DFT results

| formula | symmetry | method | e-ph coupling parameter for 0.05 excess electrons per atom using the r²SCAN functional | r2SCAN logarithmically averaged phonon energy ħω_log with 0.05 added electrons per atom [meV] | anisotropic T_c at a doping of 0.05 electrons per atom (r2SCAN) [K] | T_c at 0.05 e/atom electron doping (r2SCAN) [K] |
|---|---|---|---|---|---|---|
| monoclinic gallium(II) telluride | - | r²SCAN | 1.00 | 7.0 | 5.9 | 5.7 |
| Hg2TaNbH2S4 | P3m1, trigonal | r²SCAN | 1.05 | 13.1 | 19.1 | 11.2 |
| As2Te2Se | C2/m | r²SCAN | 0.74 | 8.4 | 3.3 | 3.5 |
| DyBi2O4Cl | P4/mmm | r²SCAN | 0.25 | 21.7 | 0.0 | 0.0 |